Calculated properties

Crystal	Symmetry	Case	Theory	V/N [Å3/atom]
trigonal In4N3As	P3m1	-1.2% strain applied along the [0001] axis	PET-OMat-S (machine-learned potential)	18.8